Computed values

compound, system, theory, remark, result
a-HfO2 slab with 6.7 surface OH per nm², "reaction C5HF6O2* + H* → Hhfac at a full inhibitor layer of hexafluoroacetylacetone (enol) (bound by Hhfac + OH* → C5HO2F6* + H2O; 2.5 per nm²), 1.19 nm² of surface per supercell", transition-state theory on ωB97M-V//r²SCAN+rVV10, r2SCAN+rVV10 missed its lab check on layers' densities and losses; one patch of a glass that a learned potential made, "Arrhenius activation energy in the forward direction at 250 °C 1.76 eV; base-10 logarithm of the forward rate constant in s⁻¹ at 250 °C -3.6; Arrhenius desorption energy E_des of the gaseous product, T = 250 °C 0.68 eV; lg(k_des/s⁻¹) for gaseous product desorption, T = 250 °C 12.4"
a-TiO2 slab with 4.1 surface OH per nm², "reaction C5H13O3Si* + H* → C5H14O3Si at a full inhibitor layer of trimethoxy(propyl)silane (bound by Si(nPr)(OMe)3 + H* → SiC5H13O2* + CH4O; 2.0 per nm²), 1.46 nm² of surface per supercell", transition-state theory on r²SCAN+rVV10, this method missed its lab check on layers' densities and losses; one patch of a glass that a learned potential made; with estimated vibrations, "Arrhenius activation energy in the forward direction at 250 °C 0.71 eV; log10 of the forward Arrhenius prefactor in s⁻¹ at 250 °C 13.2; base-10 logarithm of the forward rate constant in s⁻¹ at 250 °C 6.4; Arrhenius desorption energy E_des of the gaseous product, T = 250 °C 1.91 eV; base-10 logarithm of the Arrhenius A factor for release of the gaseous product from the surface, in s⁻¹, at 250 °C 20.2; lg(k_des/s⁻¹) for gaseous product desorption, T = 250 °C 1.9"